Computed values

According to HSE06, GaPd6Ca2 (C2/m) (-1% uniaxial strain along [100]) has a cell volume per atom of 18.2 Å^3/atom.

At the r2SCAN level, Pt6Ti2B (Fm-3m) (remark: doubtful: two programs disagree under PBEsol) shows a magnetic moment of 0.32 Bohr magnetons per atom.

At the PBEsol level, Sr3Li2Zn2Sb4 (P-3m1) shows a cell volume per atom of 26.8 Å^3/atom.

According to HSE06, Bi2NiRuTi2 (I-42d) (on the lattice of Zr2RuNiBi2) has a theoretical lowest direct bandgap of 0.827 eV, an isotropic shear modulus μ (Hill approximation) of 40.35 GPa, a VRH-averaged elastic modulus E of 104.8 GPa, an elastic stiffness coefficient c11 of 151.8 GPa, an elastic stiffness coefficient c12 of 52.68 GPa and an elastic stiffness coefficient c13 of 54.57 GPa.

According to v2-sregTM, PtSnNbTe6 (R3) (+2% biaxial strain in the (0001) plane) has a density of states within about 0.2 eV of the Fermi energy of 0.447 states/eV per atom.

At the MVS level, KLiTlSb (R3m) shows a theoretical electronic band gap of 0.70 eV.

At the PET-OMat-S (machine-learned potential) level, RhCo4Ti3 (R-3m) shows an elastic stiffness coefficient c44 of 51.72 GPa, an isotropic Poisson ratio (VRH) of 0.374, a longitudinal sound velocity vl (polycrystalline) of 5.618 km s⁻¹, a transverse elastic wave velocity in the polycrystal of 2.519 km s⁻¹ and a θD from elastic constants of 361.8 K.

At the SevenNet-l3i5 (machine-learned potential) level, FeV2C2 (Cmc2_1) shows a cell volume per atom of 9.3 Å^3/atom.